Calculations on Rh1 Te3 (space group P2₁/c) with r2SCAN+rVV10 yield a formation energy of -0.36 eV/atom. With r2SCAN+rVV10, we obtain for Sr3PdO4 (space group Pnma) a formation energy of -2.43 eV/atom. With DFT-r2SCAN, we obtain for beta-pyrochlore CsW₂O₆ a width of the hyperbolic range of photon energy of 0.00 eV, a chroma C* of 13, a lightness L* of 40, a redness a* of -2, a yellowness b* of -13 and a least plasma energy over polarisations of 1.02 eV. With DFT-HSE06, we obtain for Be4 Cd1 Te5 (space group P4̄m2) (temperature: 300) a lattice thermal conductivity along c at 300 K by the Boltzmann equation in HSE06 of 4.78 W/(m K). With r2SCAN+rVV10, we obtain for Mg5 Sb2 Si1 (space group R3̄m) a volume of 24.1 Å³/atom. With PBEsol, with HSE06's band energies, we obtain for Be3 Se4 Zn1 (space group P4̄m2) (carriers: holes) a hole mobility from full matrix elements, along the best axis of 160 cm²/(V s), a hole mobility in the basal plane, where the crystal is tetragonal, trigonal or hexagonal of 160 cm²/(V s), a hole mobility along c, where the crystal is tetragonal, trigonal or hexagonal of 140 cm²/(V s), a weighted hole mobility, the mobility times the density-of-states mass to the power 3/2 of 59 cm²/(V s), a momentum relaxation time of holes of 55 fs and a size of the Seebeck coefficient with 10¹⁸ holes per cm³, by that model of 380 μV/K. With r2SCAN+U, we obtain for Li2 O3 V1 (space group C2/m) a net magnetic moment of 0.00 μB/atom. Calculations on Cd1 Co1 Fe4 O8 (space group F4̄3m) (temperature: 300, grain: 50) with Boltzmann equation in PET-OMat, on a structure that the potential relaxed and DFT didn't yield a mean lattice thermal conductivity in grains of 50 nm at 300 K by the Boltzmann equation in a learned potential of 4.06 W/(m K). Calculations on La6MgIn (space group Fm-3m) with DFT-r2SCAN yield a shear modulus of 21 GPa and a Young's modulus of 52 GPa. With r2SCAN+rVV10, we obtain for Se1 Tc1 Te1 (space group F4̄3m) a density of 7.56 g/cm³, an energy above competing phases of -42 meV/atom and a cohesive energy of 4.44 eV/atom. With DFT-HSE06, we obtain for MgBeGeO4 (space group Pnma) a formation energy of -2.38 eV/atom. With r2SCAN+U, we obtain for Cu3 Ga1 Lu2 O6 (space group P6₃/mcm) a formation energy of -2.26 eV/atom. Calculations on B1 Be1 O3 (space group P2₁/c) with DFT-r2SCAN yield a volume of 10.5 Å³/atom. Calculations on Ni1 O3 Pt1 (space group R3̄) with DFT-r2SCAN yield a volume of 10.5 Å³/atom. Calculations on Nb1 O6 Ti1 V1 (space group Cm) with HSE06, on the structure from r2SCAN, of the electrons alone, at long wavelengths yield a birefringence of 0.091 and a refractive index of 2.395. Calculations on F6 Mg1 Mn1 Ni1(100) (space group P4₂nm) with r2SCAN+U yield a surface energy of 0.77 J/m2. Calculations on S1 Te8 (space group C2) with r2SCAN+rVV10 yield a shear modulus of 13 GPa and a Young's modulus of 33 GPa. With r2SCANh, of the electrons alone, at long wavelengths, we obtain for As1 Ga1 Si1 (space group P2₁2₁2₁) a birefringence of 0.416 and a refractive index of 4.163. With DFT-r2SCAN, we obtain for As2 Be1 Hf2 (space group P6₃/mmc) a density of 10.28 g/cm³, an energy above competing phases of 250 meV/atom, a cohesive energy of 5.13 eV/atom and a states at Fermi level of 0.27 per eV per atom. Calculations on Al1 Ba3 F1 O4(112) (space group I4/mcm) with DFT-r2SCAN (remark: may be polar) yield a surface energy of 1.32 J/m2. Calculations on Al4 Co3 Cu1 Si2 (space group P3̄m1) with DFT-r2SCAN yield a density of 5.20 g/cm³, an energy above competing phases of 24 meV/atom, a cohesive energy of 4.58 eV/atom and a states at Fermi level of 0.26 per eV per atom. With DFT-HSE06, we obtain for CuB3SeS3 (space group C2/m) a calculated least direct gap of 2.32 eV. With DFT-PBEsol, we obtain for Al1 Sc1 Si1 (space group Cmcm) a net magnetic moment of 0.00 μB/atom. As measured, LiRhGeO4 (spinel) has a density of 5.55 g/cm³ (X-ray density). With DFT-r2SCAN, we obtain for LiRhGeO4 (space group Imma) a density of 5.63 g/cm³, an energy above competing phases of -58 meV/atom and a cohesive energy of 4.86 eV/atom.